Simulation summary

Compound  Case  Method  Remark  Result
bond-breaking step that turns adsorbed SiFI3 into adsorbed SiFI2 plus iodine adatom on Ni/Si-terminated NiSi(111)  -  optB88-vdW//rev-vdW-DF2  the same calculation in rev-vdW-DF2 missed its lab check  activation barrier from the adsorbed reactant 0.14 eV; energy of the transition state relative to the gas-phase reactant -0.69 eV
SnO2 (anatase)  stress-free, space group I41/amd, the ideal anatase cell's axes a ≤ b  PBEsol on r²SCAN+rVV10 geometries  not checked against measurements  mean Born effective charge of Sn along a 4.17 e; mean Born effective charge of Sn along b 4.17 e; mean Born effective charge of Sn along c 4.14 e; mean Born effective charge of O along a -2.09 e; mean Born effective charge of O along b -2.09 e; mean Born effective charge of O along c -2.07 e
vapor-phase Te(CF3) splitting into one tellurium atom and CF3  -  B2GP-PLYP-D3(BJ)//ωB97X-D3(BJ)  not checked against measurements  bond dissociation energy at 0 K 2.07 eV
Rh(111) with 4.0×10¹⁴ F/cm² on its terrace  etch step *RhF + *F → RhF2(g) (the Rh is an adatom, and takes F from the terrace), 0.99 nm² cell  transition-state theory on r²SCAN+rVV10  not checked against measurements; its electronic state is in doubt; r2SCAN+rVV10's magnetism here may be an artefact; the products lie above the transition state; the saddle may be that of another motion  log10 of the rate constant of crossing the barrier in s⁻¹ (25 °C) 8.5; log10 of the rate constant of crossing the barrier in s⁻¹ (250 °C) 10.2; log10 of the rate constant of crossing the barrier in s⁻¹ (600 °C) 11.1